Calculated properties

PBE run on chalcopyrite CuAlS2 (space group I-42d), (110) surface, 7.4 Å film finished: electron affinity = 3.6 eV
PET-OMat-S+D3(BJ) (machine-learned potential) run on rhombohedral SbScSe2Te (space group R3m) finished: energy of formation = -0.8 eV/atom